Calculations on the adsorbed product of the step O-H* + O-AlMeCl* → (O)2AlCl* + CH4 (earlier: AlMe2Cl monomer binds at O-H and loses Me as CH4) on non-crystalline InGaZnO4 carrying 6.9 OH per nm² of surface (coverage 0.86 per nm²) with r²SCAN on r²SCAN+rVV10 geometries (remark: one small patch, and a learned potential made the glass; the surface is metastable, as it has a lower form; the product may have lower forms) yield an adsorbate-induced vacuum level shift relative to the adsorbate-free surface of 1.00 eV.
With r²SCAN on r²SCAN+rVV10 geometries, we obtain for intact adsorbed HBr on β-Si3N4 (10-10) surface without adsorbates (coverage 0.76 per nm²) (remark: at best metastable, as a reacted form is lower) an adsorbate-induced vacuum level shift relative to the adsorbate-free surface of -0.69 eV.
Calculations on intact adsorbed CHF3 on hydroxylated m-ZrO2(-111) at a bridging OH coverage of 4.5 nm⁻² (coverage 0.75 per nm²) with r²SCAN on r²SCAN+rVV10 geometries yield an adsorbate-induced vacuum level shift relative to the adsorbate-free surface of 0.03 eV.
Calculations on intact adsorbed HfCp2Me2 on α-cristobalite SiO2(101) with 4.9 Q³ silanols/nm² (coverage 0.61 per nm²) with r²SCAN on r²SCAN+rVV10 geometries yield an adsorbate-induced vacuum level shift relative to the adsorbate-free surface of -0.04 eV.
Calculations on intact adsorbed HNMe2 on fluorinated m-HfO2(001) with 7.6 bridging F/nm² (coverage 0.95 per nm²) with r²SCAN on r²SCAN+rVV10 geometries (remark: one of several forms of this termination; the surface is metastable, as it has a lower form) yield an adsorbate-induced vacuum level shift relative to the adsorbate-free surface of -0.87 eV.
Calculations on reacted O3 (split into 2 × O (on Si) and O (on Ge and Si)) on dimerized (100) surface of Si0.5Ge0.5 with (2×1) periodicity and one chlorine atom adsorbed on each dimer atom (coverage 0.82 per nm²) with r²SCAN on r²SCAN+rVV10 geometries (remark: one random arrangement of the alloy; other products may be lower) yield an adsorbate-induced vacuum level shift relative to the adsorbate-free surface of 0.04 eV.
Calculations on intact adsorbed AlMe2Cl on clean (10-10)-oriented GaN surface (coverage 1.01 per nm²) with r²SCAN on r²SCAN+rVV10 geometries (remark: at best metastable, as a reacted form is lower) yield an adsorbate-induced vacuum level shift relative to the adsorbate-free surface of 0.36 eV.
Calculations on reacted NF3 (split into NO (with O from the slab, with no bond to the surface) and 3 × F (on Ti)) on surface-hydroxylated anatase TiO2(001) (4.7 OH_t/nm²) (coverage 0.78 per nm²) with r²SCAN on r²SCAN+rVV10 geometries (remark: the real surface's full reconstruction is left out; other products may be lower) yield an adsorbate-induced vacuum level shift relative to the adsorbate-free surface of -0.73 eV.
With r²SCAN on r²SCAN+rVV10 geometries, we obtain for intact adsorbed Hf(NEt2)4 on hydroxylated α-Al2O3 (0001) facet with bridge-bonded OH at a surface concentration of 15.3/nm² (coverage 0.73 per nm²) an adsorbate-induced vacuum level shift relative to the adsorbate-free surface of -0.13 eV.
With r²SCAN on r²SCAN+rVV10 geometries, we obtain for reacted acetylacetone (enol) (split into C5H7O2 (on Y) and H (on O)) on bixbyite-phase Y2O3 (111) surface after fluorination (3.1 × 10¹⁴ bridging F atoms/cm²) (coverage 0.52 per nm²) (remark: other products may be lower) an adsorbate-induced vacuum level shift relative to the adsorbate-free surface of -0.27 eV.
Calculations on reacted SiHCl3 (split into Cl2HSi (on O) and Cl (on In)) on (111)-oriented bixbyite In2O3 with a bare surface (coverage 0.56 per nm²) with r²SCAN on r²SCAN+rVV10 geometries (remark: other products may be lower) yield an adsorbate-induced vacuum level shift relative to the adsorbate-free surface of 0.03 eV.
Calculations on intact adsorbed Zr(NMe2)4 on NH2/H-terminated Si(100)-(2×1) (one of each per dimer, all NH2 on the same side of the dimer row) (coverage 0.85 per nm²) with r²SCAN on r²SCAN+rVV10 geometries yield an adsorbate-induced vacuum level shift relative to the adsorbate-free surface of 0.23 eV.